Computed values

HSE06@PBE predicts that the (110) surface of chalcopyrite AgInS2 (space group I-42d) (8.2 Å film) has an electron affinity (EA) of 4.38 eV. revPBE+D3(BJ) predicts that a (111) film of SrF2 (about 10 Å thick) has an electron affinity (EA) of 1.02 eV. PBEsol gives a thin (110)-oriented layer of tantalum (about 9 Å thick, with Nb for the outermost Ta) a DOS near E_F (about ±0.2 eV) of 1.204 states/eV per atom. PBEsol predicts that B6 N1 P5 (space group P31m) has a directional harmonic mean hole mass ⟨1/m_h*⟩⁻¹ of 0.384 m_e, a Hill-averaged shear modulus G_H of 177.1 GPa, an aggregate Young's modulus Y (VRH) of 405.5 GPa, a highest zone-center phonon frequency of the computed cell of 870.4 cm-1, a mixing energy relative to BN and BP in the P63mc structure of 167.8 meV atom⁻¹ and a Poisson's ratio ν_H in the Hill approximation of 0.145. r²SCAN predicts that a neutral Nb monovacancy in Co1 Nb4 P1 (space group P4/mcc) (24-atom cell, from the pure elements) (remark: doubtful: it includes the strain energy of another functional's geometry) has an E_form of 3.08 eV. PBEsol gives ScAl2P3 (space group P-6m2) a DOS near E_F (about ±0.2 eV) of 0.198 states/eV per atom. PBEsol predicts that Ba1 Hf2 O6 Sr1 (space group Imm2) has a calculated band-gap energy of 3.86 eV. PBE predicts that the (100) surface of ZrCoH3 (space group Cmcm) (7.1 Å film) has a workfunction of 3.73 eV. HSE06+D3(BJ) gives wurtzite zinc selenide (10-10) (space group P63mc) (7.0 Å film) an electron affinity (EA) of 3.49 eV. As measured, ZnSe (F-43m) has an electron affinity of 4.09 eV (300 K). rev-vdW-DF2 predicts that Mo1 W1 (100) (space group Cmmm) (4.8 Å film) (remark: doubtful: it includes the strain energy of another functional's geometry) has a specific surface energy of 4.09 J m-2. PET-OMAD-S (machine-learned potential) gives Ge1 Si1 (001) (space group Pmma) (22.4 Å film, hydrogen-capped) a surface energy referenced to the bulk and molecular H2 of 0.584 J m-2. PBE gives Al4 Li9 (100) (space group P-1) (13.0 Å film) a nearest-neighbor distance averaged over all atoms of 2.700 Å, a distance between the top and bottom atomic planes of the slab of 12.83 Å and a minimum nearest-neighbour distance of 2.626 Å.